DFT results

formula & case & theory & remark & result \\
\hline
a 2-atom Sn cluster on Si(111), with one H on each top Si atom & lowest form found, unreacted with the surface & r2SCAN+rVV10 & this method missed its lab check; the intact adatom is only metastable; rests on an intact structure that is metastable against reacting with the surface & binding energy per atom against isolated adatoms (positive if bound) 0.78 eV; energy to detach one atom as an isolated adatom 1.57 eV \\
cluster of 4 Pd atoms on α-cristobalite SiO2(101) terminated by 2.4 OSi(CH3)3 and 2.4 OH groups per square nanometer & lowest-energy structure found, unreacted with the surface & rev-vdW-DF2 & the same calculation in r2SCAN+rVV10 missed its lab check; may include a change of the surface itself; an atom lies within the surface; rests on an intact structure that is metastable against reacting with the surface & binding energy per atom against isolated adatoms (positive if bound) 0.56 eV; energy to detach one atom as an isolated adatom 1.28 eV; energy to split into adsorbed clusters of 2 and 2 atoms 1.63 eV \\